AgPtAu2Al4 [P21] was studied in hybrid DFT (HSE06), where its E_form equals -0.51 eV per atom.

BaPbRu2O6 [No. 156] was studied in DFT (r2SCAN), where its E_form equals -1.57 eV per atom.

Within AM05, BaSn2O3 [No. 63] (remark: doubtful: it includes the strain energy of another functional's geometry) is found to have an E_form of -1.80 eV per atom.

Within hybrid DFT (HSE06), BaTiS4 [No. 15] (remark: doubtful: it includes the strain energy of another functional's geometry) is found to have an E_form of -1.47 eV per atom.

Ti8Al2CN5 [No. 164] was studied in MACE-MPA-0 (machine-learned potential), where its E_form equals -1.39 eV per atom.

Mg2Zn3S4Te [R3m] was studied in DFT (PBEsol), where its E_form equals -0.87 eV per atom.

Within PET-OMat-S (machine-learned potential), BaAgCuSb2 [P4/nmm] is found to have an E_form of -0.49 eV per atom.

Within DFT (PBEsol), Cd4Sn3GeAs8 [No. 119] is found to have an E_form of -0.04 eV per atom.

B2PAs [No. 122] was studied in DFT (PBEsol), where its E_form equals -0.24 eV per atom.

Within DFT (r2SCAN), NiSiSe [No. 29] is found to have an E_form of -0.33 eV per atom.

TiNbNi2Zn2 [No. 164] was studied in N12 (remark: doubtful: it includes the strain energy of another functional's geometry), where its E_form equals -0.28 eV per atom.

Ag4SbSe4 [No. 12] was studied in DFT (PBEsol), where its E_form equals -0.05 eV per atom.

InBi4Te7 [No. 164] was studied in r²SCAN-L (remark: doubtful: it includes the strain energy of another functional's geometry), where its E_form equals -0.27 eV per atom.

Within SCAN+rVV10, Co3B [No. 62] (remark: doubtful: it includes the strain energy of another functional's geometry) is found to have an E_form of -0.15 eV per atom.

YB2C [No. 55] was studied in MS-PBEl (remark: doubtful: it includes the strain energy of another functional's geometry), where its E_form equals -0.57 eV per atom.

Within DFT (r2SCAN), Mg2Y2Rh4SnSi3 [No. 8] is found to have an E_form of -0.87 eV per atom.

UN2 [No. 225] was studied in PET-OMat-S (machine-learned potential), where its E_form equals -1.47 eV per atom.

KNaLa2Sn4O12 [No. 139] was studied in DFT (PBEsol), where its E_form equals -2.21 eV per atom.

CdZnS2 [No. 122] was studied in PET-OMAD-S (machine-learned potential), where its E_form equals -0.73 eV per atom.

Mg4RhNi [I422] was studied in MACE-MPA-0 (machine-learned potential), where its E_form equals -0.30 eV per atom.

RhCu2Al3 [No. 164] was studied in DFT (PBEsol), where its E_form equals -0.53 eV per atom.

As2Se3 [No. 12] was studied in r²SCAN+D3(BJ), where its E_form equals -0.12 eV per atom. Experiment gives As2Se3 (phase not stated) a formation enthalpy of -103 kJ/mol, or -0.2135 eV/atom (single crystal, 298.15 K, uncertainty 21 kJ/mol, direct synthesis calorimetry).

Within PET-OMat-S (machine-learned potential), Cu2STe [No. 99] (remark: doubtful: it includes the strain energy of another functional's geometry) is found to have an E_form of -0.09 eV per atom.

SnGe3S6SeTe [No. 160] was studied in DFT (PBEsol), where its E_form equals -0.24 eV per atom.